DFT results

With HSE06 ΔSCF on r2SCAN+rVV10 geometries, we obtain for a surface O atom (bonded to Si, and to Mo of the adsorbate; 0.2 Å above the adsorbate-free surface's top heavy atom) beside the adsorbed product of the step O-H* + Mo(NtBu)2(NMe2)2 → O-Mo(NtBu)(NHtBu)(NMe2)2* on α-cristobalite SiO2(101) with 4.9 single silanols per nm² (coverage 0.61 per nm²) (remark: its lab check passed, but had no case like this; the product may have lower forms) a core-level O 1s binding energy (from the vacuum level of the adsorbate-free surface, calibrated to one measured line) of 535.60 eV and a core-level O 1s binding-energy shift (relative to the substrate's own line) of -2.35 eV.